We ran r²SCAN on Cd on W's site in W (space group Pm-3n) (the lowest of the inequivalent sites) and found that its Cd Bader charge is -0.41 e, its μ(Cd) is 0 Bohr magnetons, its defect relaxation volume is 1.1 Å^3 and its closest Cd-W contact is 2.85 Å.

When substitutional cadmium on the silicon site in Pd2Si (dipalladium silicide) (space group P-62m) (the lowest of the inequivalent sites) is calculated with r²SCAN, the Cd Bader charge is 0.43 e, the μ(Cd) is 0 Bohr magnetons, the defect relaxation volume is 9.3 Å^3, the closest Cd-Pd contact is 2.62 Å and the closest Cd-Si contact is 3.33 Å.